Calculated properties

[r2SCAN+rVV10] monoclinic As2Se3 (space group P2_1/c), Nb replacing As, site 4e (3 × Se, mean bond length 2.43 Å) (remark: the spin is unsure): number of unpaired electrons (q = +2) = 0.0, number of unpaired electrons (q = +1) = 1, number of unpaired electrons (q = 0) = 2, number of unpaired electrons (q = -1) = 1, number of unpaired electrons (q = -2) = 0.0, m_loc(Nb), q = +1, PAW-sphere projection = 0.65 Bohr magnetons
[r2SCAN] MgAl2O4 spinel (space group Fd-3m), Nb replacing Mg (remark: the spin is unsure): number of unpaired electrons (q = +3) = 0.0, number of unpaired electrons (q = +2) = 1, number of unpaired electrons (q = +1) = 2, number of unpaired electrons (q = 0) = 3, number of unpaired electrons (q = -2) = 3, m_loc(Nb), q = +2, PAW-sphere projection = 0.79 Bohr magnetons